First-principles data

r2SCAN+D4 predicts that RhAsSe (No. 198) has a volume of 17.5 Å³ per atom. Boltzmann equation in r2SCAN+U predicts that Cu2O3 (No. 167) has a share of the lattice thermal conductivity that is tunnelling between modes at 300 K by the Boltzmann equation in r2SCAN+U of 0.78 % and a mean width of the phonons, as a share of their frequency, at 300 K by the Boltzmann equation in r2SCAN+U of 0.81 %. r2SCAN predicts that Zr3Nd2O9 (No. 2) (remark: without LO-TO splitting) has a highest zone-center phonon frequency of 774 cm⁻¹. PBEsol predicts that Pd2Rh2Sr3Ba2Ge4H5F (No. 44) has a net magnetic moment of 0.00 μB per atom. DD-r2SCANH with spin-orbit coupling predicts that GaLa3O6 (No. 36) has a calculated band gap of 6.49 eV. r2SCAN predicts that Zn3Ni3Ge4 (No. 229) has a net magnetic moment of 0.00 μB per atom. r2SCAN+rVV10 predicts that ordered KMg2BiTe0.5Se0.5 (No. 4) has a bulk modulus of 27 GPa. HSEsol gives Re3Si4Te3 (No. 229) a calculated least direct gap of 1.20 eV, a calculated band gap with spin-orbit coupling of 0.93 eV and a density of 9.97 g/cm³. PBEsol predicts that V2TiB6 (No. 65) has a shear modulus of 260 GPa and a Young's modulus of 599 GPa. Boltzmann transport at a constant relaxation time (r2SCAN's bands fitted to HSE06's, with spin-orbit coupling) predicts that Bi2Sr3O (No. 55) (temperature: 300, bands: hse06, doping: 20) has a Seebeck coefficient with 10²⁰ holes per cm³ at 300 K from the bands alone of 88 μV/K, a conductivity mass with 10²⁰ holes per cm³ at 300 K of 0.48 mₑ, a complexity factor with 10²⁰ holes per cm³ at 300 K of 1.6, a peak power factor with holes at 300 K for 10 fs of 4.0 μW/(cm K²), a peak power factor with holes at 300 K for 10 fs along the best axis of 10.7 μW/(cm K²) and a ratio of the best axis's peak power factor with holes at 300 K to the worst axis's at that doping of 16.5. r2SCAN+rVV10 predicts that a (10-1)-oriented surface of GeIr2S3 (No. 4) has a surface energy of 1.40 J/m². r2SCAN+rVV10 predicts that Sb2TeS2 (R-3m) has a volume of 27.0 Å³ per atom. Boltzmann equation in PET-MAD, on a structure that the potential relaxed and DFT didn't predicts that ordered Mg0.375Cd0.625Sb (No. 1) (temperature: 300) has a mean lattice thermal conductivity at 300 K by the Boltzmann equation in a learned potential of 1.10 W/(m K), a mean lattice thermal conductivity with one isotope of each element at 300 K by the Boltzmann equation in a learned potential of 1.11 W/(m K), a mean width of the phonons, as a share of their frequency, at 300 K by the Boltzmann equation in a learned potential of 4.00 %, a share of the lattice thermal conductivity that is tunnelling between modes at 300 K by the Boltzmann equation in a learned potential of 12.00 %, a share of the heat-carrying phonons' scattering that is by four-phonon collisions at 300 K by the Boltzmann equation in a learned potential of 11.0 % and a free path beyond which half of the heat is carried at 300 K by the Boltzmann equation in a learned potential of 58.6 nm. r2SCAN, from the optical spectrum predicts that Sn2SbO6 (P42/mnm) has a plasma energy of the free electrons of 2.66 eV. r2SCAN+U+rVV10 predicts that V3O2F13 (No. 2) has a bulk modulus of 12 GPa. r2SCAN predicts that SrB4S7 (Pmn21) has a bulk modulus of 71 GPa. r2SCAN+rVV10 predicts that PbSrS2 (No. 123) has a shear modulus of 32 GPa and a Young's modulus of 81 GPa. r2SCAN+rVV10 gives TiSCl (Pmmn) a share of sunlight that a flat surface absorbs of 68 %, a transmittance of daylight through a film 10 nm thick of 73 %, a plasmonic quality −ε1/ε2 at 633 nm of 0.00 and a reflectance at 633 nm of 15 %. an independent-particle absorption spectrum (r2SCAN+rVV10, shifted to HSE06's gap) predicts that Cu8Li8B9C30N9I16 (No. 3) (gap: HSE06, wavelength: 589, thickness: 500) has a calculated height of the onset of absorption above the band gap of 0.00 eV, a refractive index at 589 nm of 2.21 and a birefringence at 589 nm of 0.269. HSE06+D3 predicts that ZnSrTe2 (No. 122) has a calculated least direct gap of 1.84 eV, a calculated band gap with spin-orbit coupling of 1.67 eV, a density of 5.55 g/cm³ and an energy above competing phases of 164 meV/atom. HSE06 with spin-orbit coupling predicts that Hg3O2 (No. 9) has a band gap with spin-orbit coupling in HSE06 of 1.99 eV, a spin splitting at the valence edge in HSE06 of 22 meV, a spin splitting at the conduction edge in HSE06 of 2 meV, a linear coefficient of the conduction edge's spin splitting in HSE06 of 0.06 eV Å, a share of Rashba's pattern in the conduction edge's spins in HSE06 of 68 % and a share of the conduction edge's spins on one axis in HSE06 of 78 %. r2SCAN predicts that AlCuLi2 (No. 216) has a resistivity at 300 K of a square wire 8 nm wide in r2SCAN of 15.9 μΩ cm and a product of density and phonon-limited resistivity at 300 K of 20.1 μΩ cm g/cm³. r2SCAN predicts that Bi8Sn2AuCo9Zr6Hf4 (No. 81) has a bulk modulus of 130 GPa. r2SCAN gives SrC3Br (P-3m1) a net magnetic moment of 0.00 μB per atom. r2SCAN+rVV10 predicts that HgPtTh (No. 187) has a formation energy of -0.77 eV per atom. r2SCAN predicts that GaWSi (No. 129) has a formation energy of -0.06 eV per atom. r2SCAN gives Lu5CN4 (No. 87) a root-mean-square Fermi velocity of 4.38 10⁵ m/s, a plasma frequency along a of 2.52 eV, a plasma frequency along b of 2.52 eV and a plasma frequency along c of 4.26 eV. r2SCAN+rVV10 predicts that a (301)-oriented surface of Cu5Rb3Se5 (No. 44) has a surface energy of 0.42 J/m². r2SCAN+rVV10 predicts that WTiO4 (No. 65) has a shear modulus of 120 GPa and a Young's modulus of 312 GPa. r2SCAN with spin-orbit coupling gives ordered Na0.5Li0.5Ca2SbO (No. 139) a share of Rashba's pattern in the conduction edge's spins in r2SCAN of 0.00 % and a valley splitting of the valence edge in r2SCAN of 0.000 meV. r2SCAN predicts that Sn3CaS4 (No. 166) has a volume of 24.5 Å³ per atom. HSE06 predicts that ZnCo3S4 (P-4m2) has a calculated least direct gap of 2.94 eV.